Simulation summary

BaScIrO₆ [No. 149], neutral H in an interstitial position, 27 atoms per supercell, pure elements as reference by r2SCAN -> formation energy -1.83 eV
Ta7NbC4 [P3m1], neutral Nb interstitial, 48-atom cell, from the pure elements by GAM (remark: doubtful: it includes the strain energy of another functional's geometry) -> formation energy 8.95 eV